DFT results

Q: What does rev-vdW-DF2 give for the decomposition of chemisorbed or physisorbed Hf(NH3)Cl4 to surface-bound Hf(NH2)Cl4 and H on Hf/N-terminated HfN(100) (remark: this method puts whole depositions too far uphill; the program warned about an electronic state)?
A: The reaction energy with each species adsorbed separately is -0.52 eV.

Task: estimate the optB88-vdW//rev-vdW-DF2 result for the reaction Al(N(CH3)2)I2* → AlI2* + N(CH3)2* on Al-terminated θ-CuAl2(001) (remark: this method puts whole depositions too far uphill).
Answer: reaction energy with each species adsorbed separately 0.29 eV

Task: estimate the rev-vdW-DF2//r2SCAN+rVV10 result for the reaction MoCl5 → MoCl5* (between the inhibitors) at a full inhibitor layer of methanethiol (bound by MeSH → CH3S* + ½ H2; 6.2 per nm²) on bare TiN(100) (1.78 nm² cell) (remark: not checked against measurements).
Answer: reaction energy from the separated reactants to the adsorbed products -1.83 eV

Task: estimate the optB88-vdW//rev-vdW-DF2 result for surface decomposition of CH3O* to HCHO* + H* on the Al termination of Al3Ta(110) (remark: not checked against measurements).
Answer: reaction energy with each species adsorbed separately 1.22 eV

Task: estimate the optB88-vdW//rev-vdW-DF2 result for CN* → C* + N* on N-precovered Rh(111) (6.0 N/nm²) (supercell area of 1.01 nm²) (remark: not checked against measurements; the layer rearranges into a lower form than its reference; the layer has a lower arrangement that the search missed).
Answer: reaction energy with each species adsorbed separately 0.78 eV

Q: What does rev-vdW-DF2 give for the reaction Co(iPr-dad)2* → Co(iPr-dad)* + iPr-dad* on Si-terminated CoSi2(111) (iPr-dad: 1,4-diisopropyl-1,4-diazabutadiene) (remark: this method puts whole depositions too far uphill)?
A: The reaction energy with each species adsorbed separately is -3.36 eV.

Q: What does HSE06-D3(BJ)//r2SCAN+rVV10 give for the reaction BCl3 → BCl2* + Cl* on Si(100)-(2×1), with one H on each dimer atom (1.18 nm² cell) (remark: not checked against measurements)?
A: The annealed-surface reaction energy, separated reactants to adsorbed products is -0.30 eV.

Q: What does optB88-vdW//rev-vdW-DF2 give for the reaction CHCHCHCHCC* + O* → CCHCHCHCC* + OH* on Cu(111) (remark: not checked against measurements)?
A: The reaction energy with each species adsorbed separately is -0.38 eV.

Q: What does RPBE//rev-vdW-DF2 give for the decomposition of chemisorbed or physisorbed AlH(CH3)2F to surface-bound AlH(CH3)2 and F on Al/Rh-terminated RhAl(110) (remark: this method puts whole depositions too far uphill; a pose with a barely broken bond is lower; a bond is so stretched that an adsorbate may be little more than its pieces)?
A: The reaction energy with each species adsorbed separately is 0.40 eV.

Task: estimate the ωB97M-V//r2SCAN+rVV10 result for the reaction N-H* + Ge2H6 → N-GeH3* + GeH4 on amorphous Si3N4 with 4.3×10¹⁴ cm⁻² NH2 and 4.3×10¹⁴ cm⁻² NH (surface cell area 1.16 nm²) (remark: not checked against measurements; its edge-sharing tetrahedra may be unusually reactive; one patch of a glass that a learned potential made; the slab has a lower form).
Answer: reaction energy from the separated reactants to the adsorbed products -0.34 eV, E(separated products) − E(separated reactants) 0.03 eV and desorption energy E_des of the gas-phase product 0.38 eV

Q: What does optB88-vdW//rev-vdW-DF2 give for the reaction CH2OH* → CH2* + OH* on Al/Sc-terminated Al3Sc(111) (remark: not checked against measurements)?
A: The reaction energy with each species adsorbed separately is -2.02 eV.

Q: What does r2SCAN+rVV10 give for the reaction OH* + MeSH → SMe* + H2O (MeSH = methanethiol) on amorphous Al2O3 with 7.2 OH per 100 Å² of surface (surface cell area 1.11 nm²) (remark: not checked against measurements; one patch of a glass that a learned potential made; the gaseous product is hardly bound there; the product isn't quite the equation's; the slab has a lower form)?
A: The reaction energy from the separated reactants to the adsorbed products is 0.17 eV.

Task: estimate the r2SCAN+rVV10 result for the reaction HfCp2Me2 → Hf(C5H5)Me2* + C5H5* (HfCp2Me2 = bis(cyclopentadienyl)dimethylhafnium) on bare C54-TiSi2(001) (1.57 nm² cell) (remark: not checked against measurements; other bonds change too; the slab has a lower form).
Answer: reaction energy from the separated reactants to the adsorbed products -2.45 eV

Task: estimate the optB88-vdW//rev-vdW-DF2 result for the dissociation of adsorbed NHNH into adsorbed NHN and H on Ru(10-11) (remark: not checked against measurements).
Answer: reaction energy with each species adsorbed separately -0.07 eV

Q: What does r2SCAN+rVV10 give for the reaction Ru(tmm)(CO)3 → Ru(tmm)(CO)2* + CO (Ru(tmm)(CO)3 = tricarbonyl(trimethylenemethane)ruthenium) at a full inhibitor layer of acetic acid (bound by AcOH + OH* → C2H3O2* + H2O; 0.7 per nm²) on methylated amorphous SiO2 as a model for SiOCH, with 2.8 Si–CH3 nm⁻² and 1.4 OH nm⁻² (surface cell area 1.45 nm²) (remark: not checked against measurements; one patch of a glass that a learned potential made; the slab may have a lower form)?
A: The reaction energy from the separated reactants to the adsorbed products is 0.94 eV and the E(separated products) − E(separated reactants) is 1.08 eV.

Q: What does optB88-vdW//rev-vdW-DF2 give for the step in which adsorbed CH2CCH and adsorbed O react to give adsorbed CHCCH and adsorbed OH on W(110) (remark: not checked against measurements)?
A: The reaction energy with each species adsorbed separately is 1.18 eV.

Task: estimate the optB88-vdW//rev-vdW-DF2 result for the reaction TaCl5* + SiH3* → TaCl4* + SiH3Cl* on Si-terminated TaSi2(10-12) (remark: this method puts whole depositions too far uphill).
Answer: reaction energy with each species adsorbed separately 0.23 eV

Task: estimate the r2SCAN+rVV10//rev-vdW-DF2 result for the reaction SiHN(CH3)2* → N(CH3)2* + SiH* on Si-terminated PtSi(011) (axes b < a < c) (remark: not checked against measurements).
Answer: reaction energy with each species adsorbed separately 0.18 eV

Task: estimate the RPBE//rev-vdW-DF2 result for the dissociation of adsorbed CH2NC into adsorbed CH2 and CN on Ni/Si-terminated NiSi(010) (lattice parameters b < a < c) (remark: not checked against measurements).
Answer: reaction energy with each species adsorbed separately -0.47 eV

Task: estimate the RPBE//rev-vdW-DF2 result for the dissociation of adsorbed AlHF into adsorbed AlF and H on Mo(110) (remark: this method puts whole depositions too far uphill).
Answer: reaction energy with each species adsorbed separately -0.32 eV

Task: estimate the optB88-vdW//rev-vdW-DF2 result for the reaction Ni(tmeda)Cl* → NiCl* + tmeda* on Si-terminated NiSi2(111) (tmeda: tetramethylethylenediamine) (remark: this method puts whole depositions too far uphill).
Answer: reaction energy with each species adsorbed separately -0.05 eV

Task: estimate the RPBE//rev-vdW-DF2 result for surface decomposition of CH3CH* to CH2CH* + H* on the Al termination of RuAl(100) (remark: not checked against measurements).
Answer: reaction energy with each species adsorbed separately 0.13 eV

Q: What does rev-vdW-DF2 give for the reaction Si(CH3)(OC(CH3)(CHC(CH3)(O)))* → acac* + SiCH3* on Ir(111) (acac: acetylacetonate) (remark: not checked against measurements)?
A: The reaction energy with each species adsorbed separately is 0.21 eV.

Q: What does r2SCAN+rVV10 give for the reaction P (adatom) + Si (top layer) → P (top layer) + Si (adatom) (an adatom's exchange into the top layer) on clean Si(001)-2×1 with +1.5% in-plane biaxial strain (2.44 nm² supercell) (remark: not checked against measurements; a bare dimer is flat rather than buckled in some state; on this stretched face a flat dimer may be lower)?
A: The reaction energy is 0.72 eV and the reaction energy to the product, at the best site found is 0.20 eV.

Q: What does RPBE//rev-vdW-DF2 give for the elementary step CH2CH* + * → CH2* + CH* on tetragonal WSi2(112) with Si termination (remark: not checked against measurements; the surface itself rearranges)?
A: The reaction energy with each species adsorbed separately is -0.26 eV.

Task: estimate the RPBE//r2SCAN+rVV10 result for the reaction Sb (second layer) + Si (top layer) → Sb (top layer) + Si (second layer) (direct exchange between the top two layers; the two bonded atoms swap places directly, with no adatom or vacancy to help) on clean Si(001)-2×1 with +3.0% in-plane biaxial strain (2.51 nm² supercell) (remark: not checked against measurements; a bare dimer is flat rather than buckled in some state; its electronic state is in doubt; on this stretched face a flat dimer may be lower).
Answer: reaction energy -0.81 eV

Q: What does rev-vdW-DF2 give for the reaction Ir(PF3)3* → Ir(PF3)2* + PF3* on Si-terminated IrSi(011) (axes b < a < c) (remark: this method puts whole depositions too far uphill)?
A: The reaction energy with each species adsorbed separately is -0.59 eV.

Task: estimate the optB88-vdW//rev-vdW-DF2 result for the reaction CH* → C* + H* on Si-terminated hexagonal MoSi2(10-11) (remark: not checked against measurements).
Answer: reaction energy with each species adsorbed separately 0.15 eV

Q: What does HSE06-D3(BJ)//r2SCAN+rVV10 give for the reaction Ru(tmm)(CO)3 → Ru(tmm)(CO)2* + CO (Ru(tmm)(CO)3 = tricarbonyl(trimethylenemethane)ruthenium) at a full inhibitor layer of pyridine (bound by pyridine + H* → C5H6N*; 1.4 per nm²), less one molecule per cell, on amorphous TiO2 with 4.1 OH per 100 Å² of surface (surface cell area 1.46 nm²) (remark: not checked against measurements; one patch of a glass that a learned potential made)?
A: The reaction energy from the separated reactants to the adsorbed products is 0.23 eV and the E(separated products) − E(separated reactants) is 0.57 eV.

Q: What does rev-vdW-DF2//r2SCAN+rVV10 give for the reaction Si (second layer) + Ge (top layer) → Si (top layer) + Ge (second layer) (direct exchange between the top two layers; the two bonded atoms swap places directly, with no adatom or vacancy to help) on Cl-terminated Ge(001)-(2×1) (2.56 nm² supercell) (remark: not checked against measurements)?
A: The reaction energy is -0.36 eV.

Q: What does optB88-vdW//rev-vdW-DF2 give for the reaction SiH3SiH2SiH2* → SiH3SiH2* + SiH2* on Si-terminated ZrSi2(021) (axes c < a < b) (remark: not checked against measurements)?
A: The reaction energy with each species adsorbed separately is -0.46 eV.

Task: estimate the rev-vdW-DF2 result for SiCl3OC(CH3)(CHC(CH3)(O))(a) → acac(a) + SiCl3(a) on CoSi (100) with Co/Si termination (acac: acetylacetonate) (remark: not checked against measurements; a lower, chelated state may have been missed).
Answer: reaction energy with each species adsorbed separately -0.62 eV